* cubic Sc₂OsIr (Fm3̄m, cubic), (110) face: DFT-r2SCAN surface energy 2.27 J/m2
* MgIn2Te4 (I-4), (110) surface: r²SCAN+rVV10 (remark: may be polar) surface energy 0.55 J/m2
* hexagonal Zn₂InGaO₅ (P6₃/mmc, hexagonal), (213̄0) face: DFT-r2SCAN surface energy 1.20 J/m2
* RbLaS4 (P4/nbm), (110) surface: DFT-r2SCAN (remark: may be polar) surface energy 0.83 J/m2
* monoclinic Ti₃Fe₅P₄ (Pm, monoclinic), (100) face: DFT-r2SCAN surface energy 2.14 J/m2
* MoPd3 (Pmmn), (001) surface: DFT-r2SCAN surface energy 1.82 J/m2
* monoclinic Mn₃Pd₇ (C2/m, monoclinic), (110) face: DFT-r2SCAN surface energy 1.76 J/m2
* orthorhombic RbZnScTe₃ (Cmcm, orthorhombic), (010) face: r²SCAN+rVV10 surface energy 0.33 J/m2
* tetragonal Na₂EuGeS₄ (I4̄2m, tetragonal), (101) face: DFT-r2SCAN (remark: perhaps lowered by a distortion) surface energy 0.46 J/m2
* orthorhombic BaAg₃Al₅ (Cmcm, orthorhombic), (112) face: DFT-r2SCAN surface energy 0.94 J/m2
* rhombohedral Pr₆MoO₁₂ (R3̄, rhombohedral), (213̄1) face: DFT-r2SCAN surface energy 0.73 J/m2
* tetragonal ThTiO₄ (I4₁/a, tetragonal), (103) face: DFT-r2SCAN surface energy 1.25 J/m2
* orthorhombic SrCaTi₂O₆ (Cmcm, orthorhombic), (201) face: DFT-r2SCAN surface energy 1.22 J/m2
* Ca2Pt7HgP3 (I-4m2), (114) surface: DFT-r2SCAN (remark: perhaps lowered by a distortion) surface energy 1.15 J/m2
* tetragonal In₂MoO₆ (P4₂/mnm, tetragonal), (101) face: DFT-r2SCAN surface energy 0.88 J/m2
* tetragonal BaZnSbF (P4/nmm, tetragonal), (100) face: r²SCAN+rVV10 surface energy 0.68 J/m2